DFT results

Task: estimate the HSE06 result for a (111) slab of copper silicide (Cu3Si) [Pm-3m] (8.3 Å film).
Answer: density of states within about 0.2 eV of the Fermi level 0.268 states/eV per atom

Task: estimate the HSE06 result for a (100)-oriented slab of W-Ag-Cu compound WAgCu (about 11 Å thick, with Ru for the outermost Ag).
Answer: density of states within about 0.2 eV of the Fermi level 0.472 states/eV per atom

Task: estimate the GGA-PBEsol result for a (110) slab of Mg-La-Cu-Zn compound MgLaCuZn [F-43m] (4.9 Å film).
Answer: density of states within about 0.2 eV of the Fermi level 0.859 states/eV per atom

Q: What does GGA-PBEsol give for a (110) slab of rubidium lanthanum osmium oxide (Rb2LaOsO6) [Fm-3m] (12.1 Å film)?
A: The density of states within about 0.2 eV of the Fermi level is 0.497 states/eV per atom.